Simulation summary

According to r2SCAN, Co2Fe3V3 in P-4m2 (+1% (001) biaxial strain, out-of-plane dimension fixed) (remark: doubtful) has a density of states within about 0.2 eV of the Fermi level of 0.366 states/eV per atom, a spin polarisation near the Fermi level of 37.70 % and a largest spin moment on one atom of 2.808 μB.
According to PBEsol, ScIn3B3 in R3m (+1.5% biaxial strain in the (0001) plane) has a density of states within about 0.2 eV of the Fermi level of 0.393 states/eV per atom, an energy relative to the unstrained cell of 2.946 meV/atom and a mean in-plane stress, positive in tension of 1.640 GPa.
At the PBE level, CoNiGeSi in P4mm (remark: doubtful) shows a density of states within about 0.2 eV of the Fermi level of 0.528 states/eV per atom.
At the r2SCAN level, TlRbYb2S2Se2 in R3m (-3.6% (0001) biaxial strain, out-of-plane dimension fixed) (remark: doubtful) shows a density of states within about 0.2 eV of the Fermi level of 1.420 states/eV per atom.
According to LDA, WMoSi4 in C2/m (+3% uniaxial strain along [001]) has a density of states within about 0.2 eV of the Fermi level of 0.101 states/eV per atom.
At the r²SCAN+rVV10 level, AlBNAs in Pmm2 shows a density of states within about 0.2 eV of the Fermi level of 0.191 states/eV per atom.
At the revPBE level, B2 YMg shows a density of states within about 0.2 eV of the Fermi level of 1.275 states/eV per atom and a mean Fermi velocity of 3.104 10⁵ m/s.
According to AM05, InBSb2 in R3m (1.5 GPa) has a density of states within about 0.2 eV of the Fermi level of 0.236 states/eV per atom.
According to PBE, TiW3 in P2/m (-1.5% uniaxial strain along [001]) has a density of states within about 0.2 eV of the Fermi level of 0.823 states/eV per atom, an energy relative to the unstrained cell of 2.669 meV/atom and a uniaxial stress, positive in tension of -3.903 GPa.
At the revTPSS level, NaInO in P4/mmm (biaxially strained by -0.75% in the (001) plane) shows a density of states within about 0.2 eV of the Fermi level of 0.221 states/eV per atom and a mean Fermi velocity of 5.495 10⁵ m/s.
According to LAK, NiPdGe2 in Pmn2_1 (biaxially strained by -0.8% in the (010) plane) has a density of states within about 0.2 eV of the Fermi level of 0.283 states/eV per atom, an energy relative to the unstrained cell of 1.043 meV/atom and a mean in-plane stress, positive in tension of -1.187 GPa.
According to PBEsol, TaHfC2 in R-3m ([1-100] axis strained uniaxially by +1.6%) has a density of states within about 0.2 eV of the Fermi level of 0.278 states/eV per atom and a mean Fermi velocity of 7.394 10⁵ m/s.
According to LDA, BiVS4 in P-6m2 (+2.4% uniaxial strain along [1-100], other dimensions held) has a density of states within about 0.2 eV of the Fermi level of 0.788 states/eV per atom, a spin polarisation near the Fermi level of -27.47 % and a largest spin moment on one atom of 0.743 μB.
At the optB88-vdW level, rock-salt ZrN in Fm-3m shows a density of states within about 0.2 eV of the Fermi level of 0.341 states/eV per atom and a mean Fermi velocity of 10.08 10⁵ m/s.
At the PBEsol level, Ga2NAs in R3m shows a density of states within about 0.2 eV of the Fermi level of 0.142 states/eV per atom.
At the PBE level, MoGeSi in Cmcm (+2% (010) biaxial strain, out-of-plane dimension fixed) (remark: doubtful) shows a density of states within about 0.2 eV of the Fermi level of 0.140 states/eV per atom.